DFT results

When Ruddlesden–Popper Sr3V2O7 (I4/mmm) is calculated with DFT (PBEsol), the net magnetization is 0.01 μB/atom.
When RhCo$_{3}$Ag$_{3}$Au (#115) is calculated with BEEF-vdW, the net magnetization is 0.76 μB/atom.
When VCoFe (#129) is calculated with DFT (PBEsol), the net magnetization is 0.74 μB/atom.
We ran DFT (r2SCAN) on Hf$_{2}$VCr$_{2}$N$_{5}$ (#160) (remark: doubtful) and found that its net magnetization is 0.20 μB/atom.
When HfVBr6 (P-31m) (spins parallel) is calculated with TASK, the net magnetization is 0.38 μB/atom.
When Co$_{6}$NiSn$_{2}$Si$_{2}$ (#156) is calculated with hybrid DFT (HSE06), the net magnetization is 0.77 μB/atom.
We ran MS-PBEl on MnAu4Mg3 (I4/mmm) and found that its net magnetization is 0.53 μB/atom.
When CoPt$_{3}$Pd$_{4}$ (#12) is calculated with DFT (r2SCAN), the net magnetization is 0.56 μB/atom.
We ran DFT (r2SCAN) on Fe3B (I-42m) (-3% biaxial strain in the (001) plane) and found that its net magnetization is 1.62 μB/atom.
When Mn$_{2}$Co$_{3}$Zn (#164) is calculated with BEEF-vdW, the net magnetization is 1.25 μB/atom.
When Hf4Fe3Pt (Pmmm) (spins ferromagnetic) is calculated with DFT (PBEsol), the net magnetization is 0.20 μB/atom.
We ran hybrid DFT (HSE06) on Ti$_{2}$Cu$_{3}$ (#139) ((001) biaxial strain, ε = -1%) (remark: doubtful: the k-mesh, or the interpolation on it, may be too coarse) and found that its net magnetization is 0.29 μB/atom.
When VCu$_{3}$ (#221) is calculated with DFT-LDA, the net magnetization is 0.70 μB/atom.
We ran hybrid DFT (HSE06) on CaTiF5 (C2/m) (on the lattice of CaCrF5) and found that its net magnetization is 0.00 μB/atom.
When FeCo4Ni8 (C2/m) (at 8 GPa) is calculated with DFT (PBEsol), the net magnetization is 1.08 μB/atom.
We ran DFT (PBEsol) on RbCrTeO$_{6}$ (#149) (under 5 GPa pressure) and found that its net magnetization is 0.11 μB/atom.
When Ti$_{2}$NiAl$_{3}$ (#166) (at the lattice parameters of Hf$_{2}$NiAl$_{3}$) is calculated with WC, the net magnetization is 0.24 μB/atom.
When RbMnCl$_{3}$ (#127) (parallel magnetic moments) is calculated with N12, the net magnetization is 1.00 μB/atom.
When FeCo$_{3}$Si$_{2}$ (#12) is calculated with PBEsol+SOC, the net magnetization is 0.69 μB/atom.
When Co$_{2}$Ni$_{2}$Cu$_{3}$ (#44) (under 4 GPa pressure) is calculated with hybrid DFT (HSE06), the net magnetization is 0.75 μB/atom.
We ran r2SCAN+D3(BJ)+SOC on VSn$_{3}$SSe$_{7}$ (#156) and found that its net magnetization is 0.09 μB/atom.
When NbTa$_{3}$Co$_{7}$Cu (#156) (strained +1.5% in shear between [1-100] and [0001]) is calculated with DFT (r2SCAN), the net magnetization is 0.82 μB/atom.
We ran BLYP on Nb$_{2}$Mn$_{3}$Al (#123) and found that its net magnetization is 0.29 μB/atom.
When FeNi$_{6}$Ge (#123) (uniaxial ε_[001] = +1.6%, ε$_{⊥}$ = 0) is calculated with SCAN, the net magnetization is 0.79 μB/atom.
We ran hybrid DFT (HSE06) on Ag$_{3}$CrH$_{6}$ (#12) and found that its net magnetization is 0.30 μB/atom.
When MnSn2 (I4/mcm) (-1.2% biaxial strain in the (110) plane) is calculated with mBEEF, the net magnetization is 1.13 μB/atom.
We ran DFT (PBEsol) on Sr$_{2}$Mn$_{4}$Si$_{3}$Ge (#38) (under 4 GPa pressure) and found that its net magnetization is 0.75 μB/atom.
When Fe3CoSi4 (R3) (+2.4% biaxial strain in the (0001) plane) is calculated with DFT (r2SCAN), the net magnetization is 0.42 μB/atom.
When PtCo$_{4}$Ni$_{3}$ (#25) ((010) biaxial strain, ε = +2%) is calculated with hybrid DFT (HSE06) (remark: doubtful: the cells may be in different spin or electronic states, so their differences needn't come from the stated change), the net magnetization is 1.31 μB/atom.
We ran hybrid DFT (HSE06) on BaOsFeO6 (P-31m) and found that its net magnetization is 0.31 μB/atom.
We ran hybrid DFT (HSE06) on Y$_{5}$CoAu$_{4}$ (#123) and found that its net magnetization is 0.11 μB/atom.
When CrZn3Se4 (P-43m) (spins alternating (001) planes) is calculated with DFT (PBEsol), the net magnetization is 0.00 μB/atom.